Simulation summary

Crystal  System  Method  Remark  Result
a-InGaZnO (In:Ga:Zn = 4:1:1)  O atom (bonded to 3 In and 1 Zn; 3.90 Å from the defect) at interstitial H (charge -1; as a hydroxyl; nearest metals In at 2.3 Å, Zn at 2.4 Å, In at 2.6 Å, In at 2.7 Å and In at 3.4 Å)  DFT-r2SCAN  not checked against measurements; a learned potential made the glass; it may ionize in a larger cell; metals trap two of the electrons, and in HSE06 such forms are almost never as stable as charge +1; includes a lasting rearrangement of the glass; without the cell's charged background, about 0.2 eV higher per unit of positive charge; with the core hole its sign may differ  O 1s binding energy shift in the initial-state approximation, relative to the O mean in the pristine film -0.13 eV; O 1s binding energy shift in the initial-state approximation, relative to the same atom without the defect -0.18 eV
formation of CuHCl2 from CuCl and HCl by gas-phase oxidative addition  -  transition-state theory with Eckart tunneling on ωB97M-V//ωB97X-D3(BJ)  this method missed its lab check on rates; needs a change of spin, so may be far slower; may be far slower at low pressure; a path in another spin may be far faster  log_10(reactive collisions/total collisions) at 100 °C for the triplet path in the high-P limit -37.5; log_10(reactive collisions/total collisions) at 200 °C for the triplet path in the high-P limit -30.0; log_10(reactive collisions/total collisions) at 300 °C for the triplet path in the high-P limit -25.1; log_10(reactive collisions/total collisions) at 400 °C for the triplet path in the high-P limit -21.6
one additional O atom incorporated in an amorphous Ru70Ta30 matrix  mean across supercells, quantum tunneling not included  r²SCAN + harmonic transition-state theory  not checked against measurements; a most stable site has a host atom moved to another place, and a lower one may have been missed; for H in metallic glasses such barriers are mostly above the measured ones; a learned potential made the glass; may be off by several orders of magnitude  log10 diffusivity (m²/s, 25 °C) -39.9; log10 diffusivity (m²/s, 100 °C) -33.2; log10 diffusivity (m²/s, 400 °C) -21.4
CH3NH* → CH3* + NH* on Mo(321)  -  optB88-vdW//rev-vdW-DF2  not checked against measurements  reaction energy for separately adsorbed reactants and products -0.86 eV
one Cl solute atom at a substitutional site 4.0 Å under the FM Ni(111) surface  -  rev-vdW-DF2  -  height h of Cl above the top atoms of the bare surface -3.81 Å; shift of Cl from its lattice site 0.36 Å; Cl–Ni nearest-neighbour distance 2.28 Å; Bader charge of the chlorine atom -0.48 e; change in the slab's magnetic moment -0.9 μB; maximum host-atom displacement 0.14 Å
beta-Si3N4  As_N, N site with Si coordination number 3 and average bond distance 1.73 Å, supercell moment 1 μB for charge +1, 0 μB for charge 0, metastable atomic arrangement for charge 0  DFT-r2SCAN  one charge is never the lowest (negative U); such energies were too low in their lab check  classical (Franck-Condon) emission energy for radiative electron capture at charge +1 2.43 eV; vertical absorption energy for exciting an electron from the defect at charge 0 to the conduction band 3.93 eV; E_em^vert (h⁺ capture, initial q = 0) 1.05 eV; vertical photoionisation energy for hole release from charge state +1 2.56 eV
non-crystalline InGaZnO4  Ga atom (bonded to 5 O; to 4 O without the defect; 2.64 Å from the defect) at interstitial H (charge -1; as a hydroxyl; nearest metals In at 2.4 Å, Zn at 2.5 Å, Ga at 2.6 Å, Zn at 2.9 Å and In at 3.0 Å)  DFT-r2SCAN  such values missed their lab check; a learned potential made the glass; the structure isn't a minimum in HSE06; it may ionize in a larger cell; metals trap two of the electrons, and in HSE06 such forms are almost never as stable as charge +1  ⁷¹Ga C_Q -16.3 MHz; quadrupolar asymmetry 0.84
OH⁻ formation from PO2(OH) by gas-phase DEA with loss of neutral PO2  -  ωB97M-V//ωB97X-D3(BJ)  not checked against measurements  thermodynamic energy threshold E_thr at 0 K 2.84 eV